{"formula": "TiRu2RhAl2", "sg": "Cmmm", "xc": "HSE06", "lowest optical phonon at the zone centre (negative if imaginary) [cm⁻¹]": 143.2}
{"formula": "HfCo2B2", "sg": "I4/mmm", "xc": "LDA", "formation energy [eV per atom]": -0.80}
{"formula": "MgZn3Se2Te2", "sg": "P3m1", "case": "pressure: 4 GPa", "xc": "HSE06", "lattice constant a [Å]": 4.119, "lattice constant c [Å]": 13.74, "density [g/cm³]": 5.209, "mean distance to the nearest neighbour [Å]": 2.500, "shortest distance from Mg to its first shell of neighbours [Å]": 2.652, "longest distance from Mg to its first shell of neighbours [Å]": 2.716}
{"formula": "GeTiO4", "sg": "Cc", "case": "+2% biaxial strain in the (100) plane", "xc": "r2SCAN+D3(BJ)-ATM+SOC", "remark": "doubtful: the cells may differ in a second way, such as a distortion that only some of them made, so their differences needn't come from the stated change", "energy relative to the unstrained cell [meV/atom]": 0.647, "mean in-plane stress, positive in tension [GPa]": 0.189}
{"formula": "NbAgCo4", "sg": "F-43m", "xc": "optPBE-vdW", "bulk modulus [GPa]": 179}
{"formula": "SrHgSi", "sg": "P63/mmc", "case": "+2.4% axial strain along [0001] at fixed cross-section", "xc": "LDA", "lowest optical phonon at the zone centre (negative if imaginary) [cm⁻¹]": 42.65}
{"formula": "CdHgZn2S4", "sg": "P-42m", "xc": "vdW-DF-cx", "calculated smallest direct gap [eV]": 1.041}
{"formula": "BaRhAsO6", "sg": "P312", "case": "in the unit cell of BaRhSbO6", "xc": "SevenNet-0+D3(BJ) (machine-learned potential)", "lowest optical phonon at the zone centre (negative if imaginary) [cm⁻¹]": 81.57}